Simulation summary

## magnetite (iron(II,III) oxide) [Fd-3m], uniaxial strain ε = +1% along [110]
r²SCAN results
electronic density of states near the Fermi level (within about 0.4 eV): 0.417 states/eV per atom
spin polarization around the Fermi energy: -69.06 %
maximum site-projected spin moment: 3.826 Bohr magnetons
energy relative to the unstrained structure: -1.969 meV/atom
uniaxial stress σ (positive in tension): 0.259 GPa
experiment: unstrained Fe3O4 (Fd-3m): ordered moment 3.7 μB (powder, for Fe, 298 K, B (octahedral) site, room temperature uncertain)

## W2MoSiC4 [P3m1], -2% biaxial strain in the (0001) plane
r²SCAN results
electronic density of states near the Fermi level (within about 0.4 eV): 0.467 states/eV per atom
energy relative to the unstrained structure: 11.82 meV/atom
average in-plane stress (tensile positive): -8.257 GPa

## IrGa4Al [I4/mcm], (001)-plane biaxial strain: -3.6%
HSE06 results
electronic density of states near the Fermi level (within about 0.4 eV): 0.319 states/eV per atom
energy relative to the unstrained structure: 24.53 meV/atom
average in-plane stress (tensile positive): -6.454 GPa

## Zr3SnSe2Te6 [P2/m]
HSE06 results
electronic density of states near the Fermi level (within about 0.4 eV): 0.229 states/eV per atom